Calculated properties

| crystal | space group | system | functional | remark | energy of substitution [eV] |
|---|---|---|---|---|---|
| tetragonal BaGe₂As₂ | P4₂mc | Te replacing As, sublattice concentration 1/16 | PBEsol | - | 0.09 |
| hexagonal Sr₃Ca₂Sb₃ | P6₃/mcm | Sc replacing Ca, sublattice concentration 1/8 | r2SCAN | - | 1.28 |
| trigonal Zr₆RuBi₂ | P31m | Hf replacing Zr (14-fold site), sublattice concentration 1/18 | HSE06 | - | 0.07 |
| hexagonal MgSc₅ | P6̄m2 | Mn replacing Sc (site 1 of 3), sublattice concentration 1/20 | r2SCAN | - | -0.42 |
| tetragonal CaTaPd₆ | P4/mmm | In replacing Pd (next to 4 Ca and 8 Pd), sublattice concentration 1/24 | SevenNet-0 (machine-learned potential) | - | 0.25 |
| cubic Ti₂NbIn | Fm3̄m | Pb replacing In, sublattice concentration 1/8 | r²SCAN+SOC | - | 0.29 |
| tetragonal MgLaY | I4mm | Cd replacing Mg, sublattice concentration 1/9 | PBEsol | - | -0.48 |
| orthorhombic Sc₂InAl₃N₆ | Pmm2 | P replacing N (next to 4 Al and 2 In), sublattice concentration 1/24 | rev-vdW-DF2 | doubtful: it includes the strain energy of another functional's geometry | 3.63 |
| HInO2 | P213 | Pb substituting for In, 1 in 8 | r2SCAN | - | 2.59 |
| SrCu2Si2 | I4/mmm | Ag substituting for Cu, 1 in 10 | PBEsol | - | 0.26 |
| Hf3ZrRh2 | P4mm | V substituting for Hf (next to 5 Hf, 4 Rh and 4 Zr), 1 in 12 | PBEsol | - | 0.95 |
| tetradymite-type Bi₂Se₂Te | - | Si replacing Se, sublattice concentration 1/14 | rVV10 | - | 2.35 |
| monoclinic YCuAl₂ | C2/m | Ta replacing Y (20-fold site), sublattice concentration 1/9 | PBEsol | - | 2.71 |
| FeCu4S4 | I-42m | Sn substituting for Fe, 1 in 4 | PBEsol | - | 1.87 |
| La2Pd4InAl | P-3m1 | Sn substituting for In, 1 in 4 | r2SCAN | - | -0.10 |
| Ruddlesden-Popper Sr2TiO4 | I4/mmm | Ta substituting for Ti, 1 in 9 | LDA | doubtful: it includes the strain energy of another functional's geometry | 0.84 |
| tetragonal La₅Zn₂Sn | I4/mcm | Cu replacing Zn, sublattice concentration 1/8 | MACE-MPA-0 (machine-learned potential) | - | 0.33 |
| orthorhombic silver orthothiophosphate | Pmn2₁ | Nb replacing Ag (site 1 of 2), sublattice concentration 1/12 | r²SCAN+D3(BJ) | - | 0.58 |
| monoclinic Cu₂Al₂S₃Se | C2 | Zn replacing Al, sublattice concentration 1/8 | r2SCAN | - | 1.35 |
| tetragonal Ba₂Nb₅O₉ | P4/mmm | Na replacing Nb (5-fold site), sublattice concentration 1/10 | r2SCAN | - | 0.95 |
| double perovskite Ba2YSbO6 | Fm-3m | Sn substituting for Sb, 1 in 4 | HSE06 | doubtful: it includes the strain energy of another functional's geometry | 2.82 |
| tetragonal ZrNi₂Si₂ | I4/mmm | Cr replacing Zr, sublattice concentration 1/5 | HSE06 | - | 3.03 |
| orthorhombic cadmium indium selenide | Fmm2 | Sn replacing In (site 2 of 2), sublattice concentration 1/8 | PBEsol | doubtful: it relaxed to a cell whose proportions differ from the given one's by over 8% | 0.99 |
| tetragonal Be₂Zn₃SSe₄ | I4̄m2 | Te replacing S, sublattice concentration 1/5 | SevenNet-0 (machine-learned potential) | - | 0.95 |
| tetragonal CaLa₂Cu₃ | P4/mmm | Sr replacing La, sublattice concentration 1/8 | r2SCAN | - | 0.39 |
| TaGe2 | P3212 | In substituting for Ge, 1 in 18 | PBEsol | - | 0.96 |
| A15 Mo3Si | Pm-3n | Sn substituting for Si, 1 in 8 | SCAN+rVV10 | doubtful: it includes the strain energy of another functional's geometry | 1.55 |
| orthorhombic Ag₂HgGeS₂Te₂ | Fmm2 | Br replacing Te, sublattice concentration 1/8 | WC | doubtful: it includes the strain energy of another functional's geometry | -0.34 |
| triclinic Sn₂GeSi₂ | P1 | Ga replacing Sn (site 2 of 4), sublattice concentration 1/12 | PET-OMAD-S+D3(BJ) (machine-learned potential) | - | -0.03 |
| triclinic Sn₅Ge₆Si₅ | P1 | As replacing Ge (site 5 of 6), sublattice concentration 1/12 | TM | doubtful: it includes the strain energy of another functional's geometry | 0.31 |
| tetragonal Ca₄MgGa₃ | P4/mmm | Hg replacing Ga (site 1 of 3), sublattice concentration 1/12 | MACE-MPA-0 (machine-learned potential) | - | -0.04 |
| rhombohedral Al₄Zr₂C₅ | R3̄m | As replacing Al (site 2 of 2), sublattice concentration 1/12 | HSE06 | - | 1.91 |